Computed values

Q: What does SCAN give for MgMoN2 (P63mc)?
A: The calculated band-gap energy is 0.5 eV.

Task: estimate the PET-OMat-S (machine-learned potential) result for VMnIrRh (Pmmm, #47) (+1.5% isotropic strain within the (001) plane).
Answer: mean atomic volume 14 A^3/atom